Computed values

formula  space group  system  functional  ΔE_f [eV]
Hf4CuZn  P4/mcc  neutral antisite Zn on the Hf sublattice (ZnHf), 24-atom cell, chemical potentials of the pure elements  DFT-PBEsol  0.37
In3SbSe2  I4/mmm  neutral antisite In on the Se sublattice (InSe), 30-atom cell, chemical potentials of the pure elements  DFT-PBEsol  1.33
Ra2MgMoO6  Fm-3m  neutral vacant Ra site (VRa), 30-atom cell, chemical potentials of the pure elements  DFT-PBEsol  8.76
Mn3Ir  Pm-3m  neutral antisite Mn on the Ir sublattice (MnIr), in the manganese-rich limit, using a cell of 32 atoms  MACE-MPA-0 (machine-learned potential)  -0.01